Computed values

compound  symmetry  method  Kurtz–Perry effective second-harmonic generation coefficient d_KP [pm/V]  maximum second-order NLO coefficient d for co-polarized fundamental and SH waves [pm/V]  Miller's rule coefficient Δ [pm/V]
monoclinic Ga2Au2SeS3  C2  r2SCAN  25.2  42.7  0.089
trigonal NbTaMgBa3O9  P3m1  r2SCAN  1.18  1.71  0.031